DFT results

According to PBEsol, Ga5InAs6 (P3m1) has a cell volume per atom of 23.6 Å³ per atom.